a substrate-free HfO2 film 8 cation layers thick, cut parallel to the (101) plane of the non-polar Pbcn crystal (indexed on a 4.9 × 5.7 × 5.2 Å cell, with 3 H2O taken up on each face per 41 Å² cell) was studied in r2SCAN on r2SCAN+rVV10 geometries (remark: not checked against measurements; sensitive to the arrangement of H), where its absolute vacuum-level difference between the two surfaces equals 0.00 eV.
Within LDA on r2SCAN+rVV10 geometries, a free-standing (112) film of 8 cation layers cut from tetragonal (P42/nmc) Hf0.5Zr0.5O2 (indexed on a 3.6 × 3.6 × 5.2 Å cell, Hf and Zr in alternate planes, with 3 H2O taken up on each face per 37 Å² cell) (remark: not checked against measurements; it may have no barrier to the lower form; some molecules are loosely bound and turn easily; sensitive to the arrangement of H; only metastable) is found to have an absolute vacuum-level difference between the two surfaces of 0.01 eV.
a free-standing ZrO2 slab (parent phase: tetragonal P42/nmc, orientation: (100), cation layers: 8) (indexed on a 3.6 × 3.6 × 5.2 Å cell, with 1 HCl taken up on each face per 37 Å² cell) was studied in LDA on r2SCAN+rVV10 geometries (remark: not checked against measurements; sensitive to the arrangement of H), where its absolute vacuum-level difference between the two surfaces equals 0.01 eV.